Within LDA, trigonal ordered In0.5Ga0.5N in No. 156 is found to have a ΔE_f of -0.43 eV per atom.
HfNi4Ge2 in P42/mnm was studied in PBE, where its ΔE_f equals -0.44 eV per atom.
tetragonal Al10MoTi2W3 in No. 99 was studied in PBE (remark: doubtful: it includes the strain energy of another functional's geometry), where its ΔE_f equals -0.16 eV per atom.
Within vdW-DF2, orthorhombic O6Si2Sn in No. 21 (remark: doubtful: it includes the strain energy of another functional's geometry) is found to have a ΔE_f of -2.27 eV per atom.
monoclinic As3S12SbZr2 in No. 6 was studied in PET-MAD-S 1.6 (machine-learned potential), where its ΔE_f equals -0.59 eV per atom.
Within PBEsol, tetragonal ordered Mg0.75Zn0.25O in No. 123 is found to have a ΔE_f of -2.47 eV per atom.
tetragonal CaO6PbZr2 in No. 123 was studied in PBEsol, where its ΔE_f equals -2.88 eV per atom.
RuV2NbO8 in Cm was studied in PBEsol, where its ΔE_f equals -2.16 eV per atom.
Within PBE+D3(BJ), NbW2ReSe8 in P3m1 is found to have a ΔE_f of -0.51 eV per atom.
trigonal ordered Sn0.375Si0.625 in No. 156 was studied in PBE, where its ΔE_f equals 0.18 eV per atom.
rhombohedral Co2Fe2Ni in No. 160 was studied in PBEsol, where its ΔE_f equals 0.05 eV per atom.
Within LDA, tetragonal Al2CoRh in No. 123 (remark: doubtful: it includes the strain energy of another functional's geometry) is found to have a ΔE_f of -0.82 eV per atom.